MACE-MPA-0 (machine-learned potential) gives rubidium-site cesium in ordered Rb0.5Na0.5HO (Pm, monoclinic) (site fraction 1/6) a substitution energy of 0.03 eV.
vdW-DF-cx predicts that germanium-site gallium in WGeSi (I4mm, tetragonal) (site fraction 1/9) (remark: doubtful: it includes the strain energy of another functional's geometry) has a substitution energy of -0.20 eV.
PBE+D3 gives gallium-site lead in IGZO (InGaZnO4) (R3m, rhombohedral) (site fraction 1/4) (remark: doubtful: it includes the strain energy of another functional's geometry) a substitution energy of 3.90 eV.
vdW-DF-cx predicts that selenium-site phosphorus (next to 1 Pt and 2 Sn) in SnPtS2Se2 (Pm, monoclinic) (site fraction 1/8) (remark: doubtful: it includes the strain energy of another functional's geometry) has a substitution energy of 1.19 eV.
PET-OMAD-S (machine-learned potential) predicts that titanium-site molybdenum in Ti2Cu (I4/mmm, tetragonal) (site fraction 1/18) has a substitution energy of 0.66 eV.
PBEsol gives lanthanum-site potassium (8-fold site) in La5Pb3 (P6_3/mcm, hexagonal) (site fraction 1/20) (remark: doubtful: it includes the strain energy of another functional's geometry) a substitution energy of 1.19 eV.
PET-OMat-S (machine-learned potential) predicts that bismuth-site arsenic (site 2 of 2) in ZnBi2SnO6 (R3, rhombohedral) (site fraction 1/8) has a substitution energy of 0.46 eV.
LDA gives hafnium-site zirconium in HfNbC2 (Pmmm, orthorhombic) (biaxially strained by +0.8% in the (100) plane ({110} in cubic notation), substituted fraction 1/8) (remark: doubtful: it includes the strain energy of another functional's geometry) a substitution energy of 0.19 eV.
PET-OMat-S (machine-learned potential) predicts that C substituting for N (next to 5 Hf and 1 V) in Hf3VN4 (Cmmm) (1 in 16) has a substitution energy of 1.38 eV.
PET-OMat-S (machine-learned potential) predicts that Bi substituting for Mo (site 1 of 3) in Mo2SSe3 (P-6m2) (1 in 12) (remark: doubtful: it includes the strain energy of another functional's geometry) has a substitution energy of 4.70 eV.
PBE gives Al substituting for Ge in Pt2GeSi (Pmn21) (1 in 8) (remark: doubtful: it includes the strain energy of another functional's geometry) a substitution energy of -1.29 eV.
PBE gives iridium-site gold in C15 SrIr2 (site fraction 1/16) a substitution energy of -0.69 eV.